Computed values

With PBE, we obtain for Ga4AlIn3N8 in R-3m (remark: doubtful: the cell and its end members may not have kept one structure) a mixing enthalpy with respect to R-3m GaInN2 and R-3m GaAlN2 of 54.51 meV atom⁻¹.